With r2SCAN ΔSCF on r2SCAN+rVV10 geometries, we obtain for a surface Ti atom (bonded to 5 N, and to Si of the adsorbate; 0.1 Å below the adsorbate-free surface's top heavy atom; one of 2 alike) beside the adsorbed product of the step SiCl3* → SiCl2* + Cl* (earlier: Si2Cl6 dissociates at its bond to SiCl3; SiCl3 = trichlorosilyl) on bare TiN(100) (coverage 0.86 per nm²) (remark: its lab check passed, but had no case like this; the program warned about the relaxation's electronic state; the product may have lower forms) a XPS chemical shift of Ti 2p3/2 from the substrate component of -0.06 eV, a ΔBE_initial(Ti 2p3/2) vs. substrate peak of -0.13 eV and a relaxation contribution to the Ti 2p3/2 chemical shift with respect to the substrate peak of 0.07 eV.